{"compound": "NbCo2Ni", "space_group": "R-3m", "method": "DFT-r2SCAN", "formation energy per atom [eV/atom]": -0.12}